Computed values

Crystal	Space group	System	experiment	Theory	Result
tetragonal CsLiWO4 (cesium lithium tungstate)	I-4	-	-	r2SCAN meta-GGA	volume 20.7 Å³ per atom
rock-salt potassium fluoride	-	(100) face	KF (Fm-3m): ionisation energy = 10.44 eV (photoelectric threshold)	r2SCAN+rVV10	VBM depth below vacuum 6.39 eV